a single Ru adatom on Cu(100) with a quarter monolayer of C by r²SCAN+rVV10 (remark: the adatom is metastable, as it's lower once it enters or rearranges the surface; the added element's arrangement is assumed) -> shortest distance to an C atom at the most stable adsorption site 1.78 angstrom, zad − z_top(clean) at the lowest-energy site 1.40 angstrom, Bader charge at the most stable site 0.20 e, adatom spin moment magnitude (Hirshfeld) at the preferred adsorption site 0.00 μ_B
tantalum adatom on graphene by r²SCAN+rVV10 -> shortest distance to an C atom at the most stable adsorption site 2.39 angstrom, zad − z_top(clean) at the lowest-energy site 1.88 angstrom, Bader charge at the most stable site 0.78 e, adatom spin moment magnitude (Hirshfeld) at the preferred adsorption site 3.18 μ_B
Ta monomer on bare TaC(100) by r²SCAN+rVV10 -> nearest-neighbour distance to C at the saddle point for the most facile hop 1.97 angstrom, saddle-point height over the outermost atom of the clean surface, lowest-energy hopping path 1.80 angstrom, net atomic charge from Bader analysis at the saddle of the easiest hop 0.50 e, magnitude of the Hirshfeld atomic spin population N↑ − N↓ of the adatom at the easiest hop's saddle point 0.00 μ_B
lone ruthenium atom on cobalt (0001) carrying 25% of a monolayer of carbon by RPBE (remark: the adatom is metastable, as it's lower once it enters or rearranges the surface; the added element's arrangement is assumed) -> shortest distance to an C atom at the most stable adsorption site 1.87 angstrom, zad − z_top(clean) at the lowest-energy site 1.12 angstrom, Bader charge at the most stable site 0.43 e, adatom spin moment magnitude (Hirshfeld) at the preferred adsorption site 0.36 μ_B